compound	space group	system	functional	result
MgO3Sn2	P21/m	-	LAK	calculated band gap 1.56 eV
Co2NiSi6 (100) surface	Immm	5.7 Å film	LDA	work function 5.06 eV